gaseous SnMe2Br2, name: dibromodimethyltin / binary-encounter-Bethe (BEB) theory on G0W0 levels//ωB97X-D3(BJ) (remark: not checked against measurements) / electron-impact ionization rate coefficient (Maxwellian electrons, kT = 2 eV) 5.8e-16 m³/s / electron-impact ionization rate coefficient (Maxwellian electrons, kT = 3 eV) 4.8e-15 m³/s / electron-impact ionization rate coefficient (Maxwellian electrons, kT = 5 eV) 3.1e-14 m³/s / electron-impact ionization rate coefficient (Maxwellian electrons, kT = 10 eV) 1.5e-13 m³/s
amorphous Ru24W36C40, melt-quenched / LDA on PBEsol geometries (remark: some light atoms bonded to each other; not fully relaxed; a learned potential made the glass) / density of states at the Fermi level 0.49 states/(eV atom)
aqueous cleavage of the Zn-O bond of Zn(OH)(H2O)2-OGa(OH)2(H2O) (a cluster model of an oxide of In, Ga, Zn or Sn, such as IGZO or ITO) by H2O2 (keeping its O-O bond), extra explicit waters: 3, etchant: 1 M, path: new group binds to the metal first / ωB97M-V/SMD//B3LYP-D4 (remark: this method missed its lab check; includes the metal's uptake of water; the metal may hold too few waters; forms with a further bridge, which can be much lower, were left out) / electronic energy of the product complex relative to the separated reactants -61.2 kJ/mol
O vacancy with 2 added F atoms near the amorphous ZrO₂/amorphous Al₂O₃ interface, in the amorphous Al₂O₃, 0.1 Å away from interface 1 / HSE06 (remark: one site in one model; this method missed its lab check) / isotropic O-17 hyperfine coupling of the atom with the most spin (charge state +3) -55.6 MHz
OH-terminated bixbyite In₂O₃(111) with a bridging OH density of 3.4 nm⁻², Hf atom (in Cl3Hf; bonded to 3 Cl, and to 3 O of the surface) of reacted HfCl4 (split into Cl3Hf (on In and O) and Cl (on In)), adsorbate coverage of 0.56 per nm² / r²SCAN+rVV10 (remark: other products may be lower) / shortest bond length Hf-Cl 2.40 Å / longest bond length Hf-Cl 2.48 Å / shortest bond length Hf-O (to the surface) 2.06 Å / longest bond length Hf-O (to the surface) 2.21 Å / height above the adsorbate-free surface's top heavy atom 0.6 Å
monoclinic ZrO2 (P21/c), Si on Zr's site next to interstitial O, charge -1, spin 1/2, about C1 symmetry, nucleus: O with 3 Zr at 2.09 to 2.15 Å, 2.66 Å from the atom with the most spin / DD-PBE0 on HSE06 geometries (remark: this charge is never the stable one) / isotropic ¹⁷O hyperfine coupling a -6.40 MHz / axial ¹⁷O hyperfine coupling b (A∥ = a + 2b) -2.41 MHz / quadrupole coupling eQVzz/h of ¹⁷O 1.00 MHz / net spin on the atom (in its Voronoi cell) 0.013 electrons
amorphous In-Ga oxide (In:Ga = 2:1), O atom (bonded to 3 Ga at 1.92 to 2.00 Å), defect-free, quenched sample 6 / r2SCAN (remark: such values missed their lab check; a learned potential made the glass; the sign means little, as η is near 1) / quadrupole coupling C_Q of ¹⁷O -2.11 MHz / field-gradient asymmetry η 0.94
clean Re(0001) single-crystal surface, ordered monolayer of the amine C6H7N (R-NH2 → RNH2*, R = phenyl), 4.36 molecules/nm², 2 per cell / rev-vdW-DF2 (remark: this kind of calculation missed its lab check; not every molecule is bonded to the surface) / monolayer thickness (from the uncoated surface's top atom to the molecules', not counting H) 5.9 Å
decomposition of surface-bound CH₃NCH to surface-bound CH₂NCH and hydrogen adatom on Pt(111) / harmonic transition-state theory on r²SCAN+rVV10//rev-vdW-DF2 (remark: the same calculation in rev-vdW-DF2 missed its lab check on barriers) / log10 of the forward rate constant in s⁻¹ (200 °C) 5.2 / log10 of the forward rate constant in s⁻¹ (300 °C) 6.4 / log10 of the forward rate constant in s⁻¹ (400 °C) 7.3 / log10 of the backward rate constant in s⁻¹ (300 °C, per site at unit coverages) 6.9
isolated Al adatom on TiN(111) with F adsorbed at full coverage on the would-be N sites of the next layer / r²SCAN+rVV10 (remark: this method missed its lab check on metal adatoms; the adatom is metastable, as it's lower once it enters or rearranges the surface; an idealized termination) / adsorption energy from the free atom (negative if bound) -1.073 eV
amorphous In-Zn oxide (In:Zn = 1:2), hydroxyl's O at interstitial H (charge +1) / HSE06 on r²SCAN geometries (remark: such values missed their lab check; a learned potential made the glass; some sites aren't minima in HSE06; some sites include a lasting rearrangement of the glass) / size of the quadrupole coupling C_Q of ¹⁷O (mean over 27 sites) 5.07 MHz / size of the quadrupole coupling C_Q of ¹⁷O (lowest of 27 sites) 2.26 MHz / size of the quadrupole coupling C_Q of ¹⁷O (highest of 27 sites) 7.22 MHz / scatter (1σ) of the size of the quadrupole coupling C_Q of ¹⁷O (over 27 sites) 1.36 MHz / size of the quadrupole coupling C_Q of ¹⁷O (mean over the 3 sites where it's bonded to 2 In) 5.74 MHz / size of the quadrupole coupling C_Q of ¹⁷O (mean over the 6 sites where it's bonded to 2 In and 1 Zn) 5.06 MHz
fully passivated Si(100)-2×1 with one OH on each dimer atom along one side of the row and one H on each along the other, band of the rock of CH3 bonded to Si (mixed with the antisymmetric Si-C stretch of CH3 bonded to Si; the 3rd highest in wavenumber of 3 such; 3 modes per cell) at the reacting site after the step O-H* + SiMe3(NMe2) → O-SiMe3* + HNMe2, slab model with a cell area of 1.2 nm² / PBEsol (remark: not checked against measurements; the product may have lower forms) / infrared intensity (per cell, field normal to the surface) 0.2 km/mol
4H-carborundum, P-H pair (P(C)–Hᵢ), cubic-like C lattice site (k), N↑ − N↓ = 1 at charge +1 and 0 at charge 0 (moments in μB), local-minimum but not lowest-energy structure at charge +1 / HISS + one-dimensional multiphonon theory with HSE06 coupling (remark: one charge is never the lowest (negative U); near or past the s-wave limit, so it only shows fast capture; such values missed their lab check badly, and real capture can be far faster) / direct multiphonon capture cross-section at 300 K (hole capture at charge 0) 4e-14 cm²
amorphous GaZnO_x (Ga/Zn = 2/1), Ga atom (neighbours O at 1.91, 1.92, 2.11 and 2.17 Å; H at 1.54 Å; nearest metal Ga at 2.83 Å; 1.54 Å from the defect) at an O vacancy with one H 2.6 Å away (charge -1; as H on metal; the missing O was bonded to 3 Ga; the metals nearest to the vacant site are Ga at 1.4 Å, Ga at 1.6 Å, Ga at 2.2 Å, Ga at 3.4 Å and Zn at 3.4 Å) / LAK on r²SCAN geometries (remark: such values missed their lab check; a learned potential made the glass; metals trap two of the electrons; the sign means little, as η is near 1) / quadrupole coupling C_Q of ⁷¹Ga 39.9 MHz / field-gradient asymmetry η 0.98
uncovered (111) face of nickel, C atom (in C6H5CoO; bonded to O and Co, and to 3 Ni of the surface) of the adsorbed product of the step CoCp(CO)2 → Co(C5H5)(CO)* + CO*, adsorbate coverage of 1.20 per nm² / r²SCAN on r²SCAN+rVV10 geometries (remark: the product may have lower forms) / Bader charge of C (ground state) 0.49 e / Bader charge of C (with the core hole, counting its charge) -0.21 e / adsorbate's gain of Bader electrons with the core hole (which overstates the charge transfer) 1.07
[Cu(C₆H₈N₃O₂)(H₂O)] dissolved in water, trigonal planar, singlet, ligand bound by 1 amine N and 1 ring N, protonated at ring N; ligand, in any protonation state: L-histidinate / ωB97M-V/SMD//B3LYP-D4 with 12 explicit outer waters / total intrinsic atomic orbital charge on the outer waters -0.08 e
O vacancy near the interface of SiO₂ on Si₀.₇₅Ge₀.₂₅(001) at the in-plane lattice constant of Si, 0.9 Å into the Si0.75Ge0.25 from interface 1, total charge 0, reaction: Si-Si + H2O → Si-OH + H-Si / HISS (remark: one path at one site in one model; the bonds that change differ from those named; not checked against measurements) / energy of the transition state relative to the neutral site alone and H2O in the gas 0.40 eV / energy of the final state relative to the neutral site alone and H2O in the gas -1.22 eV
dissociation of adsorbed N₂H₄ into 2 adsorbed NH₂ on Ir(211) with 9.1 preadsorbed NH per nm², periodic surface cell of 1.09 square nanometres / harmonic transition-state theory on rev-vdW-DF2 (remark: this method missed its lab check on clean surfaces' barriers; the barrier may be too high, as the path starts above the reactants' lowest state; the saddle has no imaginary mode on a rigid slab; the layer rearranges into a higher form than its reference, and a lower one may exist; the barrier may be too low, as DFT didn't follow the whole path) / log10 of the forward rate constant in s⁻¹ (200 °C) 3.0 / log10 of the forward rate constant in s⁻¹ (300 °C) 4.7 / log10 of the forward rate constant in s⁻¹ (400 °C) 5.9
interstitial Y in 42% H a-SiC:H, charge state q = +1, electron chemical potential at midgap, average over the cells' most stable sites / PBEsol on r²SCAN geometries (remark: not checked against measurements; the glass is a bond-switching model) / solution energy (against bulk Y) 0.48 eV / solution energy (against a free Y atom) -4.14 eV
Ge–Si bond oxidation in GeH₂(OH)-SiH₃ (SiGe model cluster) by aqueous ClO⁻, with 3 extra water molecules treated explicitly, 1 mol L⁻¹ etchant, oxidation via a multistep mechanism / ωB97M-V/SMD//B3LYP-D4 (remark: this method missed its lab check) / Gibbs energy of the reactant complex relative to the separated reactants (25 °C) 23.3 kJ/mol / Gibbs energy of the intermediate relative to the separated reactants (adduct, 25 °C) 32.7 kJ/mol / Gibbs energy of the second transition state relative to the separated reactants (Si-O forms, Ge-Si breaks and O-Cl breaks, 25 °C) 45.5 kJ/mol / Gibbs energy of the product complex relative to the separated reactants (25 °C) -412.2 kJ/mol
the reaction SiH3CH3* → CH3* + SiH3* on Si-terminated tetragonal MoSi2(112) precovered with 16.9 Si per nm², 1.24 nm² cell / RPBE//rev-vdW-DF2 (remark: the layer has a lower arrangement that the search missed; the surface itself rearranges; counts from the reactant's rearranged layer; the top may be too high, as its layer is in a higher form than the reactant's; the clean surface was searched harder than the layer) / energy of the transition state less that on the clean surface, both relative to the gas 0.11 eV
MoCl₄ + Al(C₂H₅)₃ → Mo(C₂H₅)Cl₃ + Al(C₂H₅)₂Cl (gas-phase ligand exchange) / r²SCAN-D4//ωB97X-D3(BJ) (remark: not checked against measurements) / reaction enthalpy at 298 K -77.8 kJ/mol
SiO₂(101) surface (α-cristobalite) bearing 4.9 OH/nm² as single silanols, reaction O-Sb(OEt)2* + H2O + H2O → O-Sb(OH)(OEt)* + EtOH + H2O (co-reactant's ligand exchange; following O-H* + Sb(OEt)3 → O-Sb(OEt)2* + EtOH; the grafted Sb is bonded to one O of the surface), 1.63 nm² simulation cell / transition-state theory on rev-vdW-DF2//r²SCAN+rVV10 (remark: r2SCAN+rVV10 missed its lab check on barriers; the products lie above the transition state) / log10 of the rate constant of crossing the barrier in s⁻¹ (from the adsorbed state, 100 °C) 3.4 / log10 of the rate constant of crossing the barrier in s⁻¹ (from the adsorbed state, 200 °C) 5.1 / log10 of the rate constant of crossing the barrier in s⁻¹ (from the adsorbed state, 300 °C) 6.3 / log10 of the rate constant of crossing the barrier in s⁻¹ (from the adsorbed state, 400 °C) 7.1
freestanding (111)-oriented cubic fluorite CeO₂ (Fm-3m) film 5 cation layers thick, replacement of 3 O by 2 N at an areal density of 1 per 51 Å² on each face / r²SCAN+rVV10 (remark: not checked against measurements; the k-mesh can miss a band edge) / ionisation energy (mean of both faces) 5.30 eV / electron affinity (mean of both faces) 3.50 eV / computed band gap (counting any surface states) 1.8 eV
WBr₅ + SiH₂I₂ → WBr₄I + SiH₂BrI (gas-phase ligand exchange) / ωB97M-V//ωB97X-D3(BJ) (remark: not checked against measurements; strong spin-orbit coupling is left out) / activation enthalpy at 298 K (from separated reactants, doublet path) 58.5 kJ/mol
tungsten monocarbide (WC) (P-6m2), WC-type, equibiaxial tensile strain in the (11-20) plane, relaxed along the plane normal / r2SCAN (remark: past the first instability in r2SCAN) / strain normal to the plane (at 12% biaxial strain) -4.2 % / strain normal to the plane (at 14% biaxial strain) -4.7 % / strain normal to the plane (at 16% biaxial strain) -5.2 % / strain normal to the plane (at 18% biaxial strain) -6.1 %
the aqueous equilibrium [Sn(NH3)(H2O)4]²⁺ + NH3 ⇌ [Sn(NH3)2(H2O)2]²⁺ + 2 H2O / ωB97M-V/C-PCM//B3LYP-D4 with no outer waters (remark: the same calculation in ωB97M-V/SMD missed its lab check) / log10 of the binding constant at 25 °C 5.4
a-In–Ga–Zn–O with cation ratio In:Ga:Zn = 2:1:3, In atom (neighbours O at 2.02, 2.03, 2.18, 2.22 and 2.28 Å; nearest metal In at 3.23 Å; 2.66 Å from the defect) at interstitial H (charge +1; as a hydroxyl; nearest metals Zn at 2.4 Å, In at 2.7 Å, In at 2.7 Å, Zn at 2.9 Å and Zn at 3.0 Å) / r²SCAN ΔSCF (remark: not checked against measurements; a learned potential made the glass; without the cell's charged background, about 0.2 eV higher per unit of positive charge) / core-level In 3d binding-energy shift (relative to its element's mean in the defect-free film) 0.07 eV
V_O defect in the interface region of a-La₂O₃ on a-SiO₂, 5.9 Å into the amorphous SiO2 from interface 1, total charge 0, reaction: Si-Si + H2O → Si-OH + H-Si / r²SCAN+rVV10 (remark: one path at one site in one model; not checked against measurements) / forward barrier 1.11 eV / reverse barrier 2.35 eV / reaction energy (final less initial state) -1.25 eV
Nb self-diffusion along the Σ5 (310)[001] symmetric tilt grain boundary in bcc Nb / RPBE (remark: the same calculation in r2SCAN missed its lab check; may depend on the cell's width) / migration barrier of the Nb self-interstitial (along [1-30]) 1.08 eV
amorphous InGaO_x (In/Ga = 1/1), O atom (bonded to 3 In and 1 Ga; 2.89 Å from the defect) at interstitial H (charge -1; as a hydroxyl; nearest metals Ga at 2.6 Å, In at 2.7 Å, In at 2.9 Å, In at 2.9 Å and Ga at 2.9 Å) / LAK on r²SCAN geometries (remark: such values missed their lab check; a learned potential made the glass; metals trap two of the electrons, and in HSE06 such forms are almost never as stable as charge +1) / quadrupole coupling C_Q of ¹⁷O 3.03 MHz
SiI₃CH₂CHCH₂* → SiI₂CH₂CHCH₂* + I* on Co/Si-terminated CoSi₂(110) / optB88-vdW//rev-vdW-DF2 (remark: the same calculation in rev-vdW-DF2 missed its lab check) / activation barrier from the adsorbed reactant 0.64 eV / energy of the transition state relative to the gas-phase reactant -1.19 eV